DFT results

According to PET-OMat-S (machine-learned potential), Mg2TiMnO6 [P4/mmm] (remark: not the ground state; without LO-TO splitting) has a highest-frequency Γ mode without LO–TO splitting of 779 cm-1.